PBE+U predicts that Cs2LiCo3F12 [C2/m] has a lattice parameter a of 12.46 Å, a cell length b of 7.432 Å, a lattice parameter c of 7.256 Å and a β (conventional cell) of 123.5 °.
GGA-PBE predicts that Ni (ferromagnetically ordered) has a DOS near EF (about ±0.4 eV) of 1.554 states/eV per atom, a degree of spin polarisation around EF of -67.88 % and a largest atomic spin magnetic moment of 0.640 μ_B. As measured, Ni (fcc, Fm-3m) has an ordered moment of 0.6 μB (for Ni, 0 K, neutron diffraction).